Computed values

r²SCAN gives the nitrogen vacancy with an added hydrogen atom near the interface of Si3N4 deposited on the polar faces of GaN (5.1 Å into amorphous Si3N4 from interface 1 (Ga face, (0001), of GaN)) (remark: one site in one model; shallow levels aren't counted; the passivant doesn't stay bonded at the defect; includes a wider rearrangement of the stack; its rebonding leaves an atom further out short of a bond; its depth differs with its charge) an equilibrium charge state with E_F = E_VBM of GaN of 2 e and a stable charge state at the CBM of GaN of 1 e.
HISS predicts that an Al vacancy near the interface of pseudomorphic Al0.25Ga0.75N on GaN(0001) (6.1 Å into the Al0.25Ga0.75N from interface 2, the N face, (000-1), of GaN against Al0.25Ga0.75N, at a site bonded to 4 N) (remark: one site in one model; shallow levels aren't counted; the defect moves or rebonds away from this site; a broken-symmetry spin state) has an equilibrium charge state with E_F = E_VBM of GaN of 4 e and a stable charge state at the CBM of GaN of -3 e.
r²SCAN predicts that interstitial O near the interface of SiO2 on the polar faces of GaN (0.8 Å into the amorphous SiO2 from interface 1, the Ga face, (0001), of GaN against SiO2, bonded to 2 Ga + 1 Si at charge +1, bonded to 1 Ga + 1 Si at charge -2) (remark: one site in one model; shallow levels aren't counted; the defect moves or rebonds away from this site) has an equilibrium charge state with E_F = E_VBM of GaN of 0.00 e and a stable charge state at the CBM of GaN of -2 e.
HSE predicts that an O vacancy with added H near the Al2O3/GaN(0001) interface (1.1 Å into amorphous Al2O3 from interface 1 (Ga face, (0001), of GaN)) (remark: one site in one model; shallow levels aren't counted; the passivant doesn't stay bonded at the defect; includes a wider rearrangement of the stack) has an equilibrium charge state with E_F = E_VBM of GaN of 3 e and a stable charge state at the CBM of GaN of 1 e.
HISS gives N-on-O substitution close to the Al2SiO5/GaN(0001) heterointerface (0.8 Å inside the amorphous Al2SiO5 from interface 1, where it meets the Ga face (0001) of GaN, site with bonds to 2 Al and 1 Ga) (remark: one site in one model; shallow levels aren't counted) an equilibrium charge state with E_F = E_VBM of GaN of 3 e and a stable charge state at the CBM of GaN of -1 e.
HISS predicts that V_Ga near the HfO2/(0001)-oriented GaN interface (3.5-Å depth in GaN relative to interface 1, (0001) (Ga-polar) GaN face adjoining HfO2, bonded to 4 N atoms) (remark: one site in one model; shallow levels aren't counted; the defect moves or rebonds away from this site; includes a wider rearrangement of the stack) has an equilibrium charge state with E_F = E_VBM of GaN of 4 e and a stable charge state at the CBM of GaN of -3 e.